Simulation summary

r2SCAN+rVV10 predicts that a surface O atom (bonded to 2 In, and to Si of the adsorbate; 0.2 Å above the adsorbate-free surface's top heavy atom) beside reacted SiCl4 (split into Cl3Si (on O) and Cl (on In)) on bare bixbyite In2O3(111) (coverage 0.56 per nm²) (remark: other products may be lower) has a shortest O–In bond length of 2.35 angstrom, a longest O–In bond length of 2.36 angstrom and a surface–adsorbate O–Si bond length of 1.60 angstrom.